MACE-MPA-0 (machine-learned potential) run on trigonal HgZnMn2Sb4 (space group P-3m1) (remark: not the ground state; without LO-TO splitting) finished: highest Γ-point phonon frequency = 154 1/cm